crystal; space group; theory; remark; net magnetic moment μ [μB/atom]
DySnSbO6; P312; HSE06 hybrid DFT; 4f moments left out; 0.00